1. caesium aluminate in No. 227: HSE06 hybrid DFT computed minimum direct band gap 6.23 eV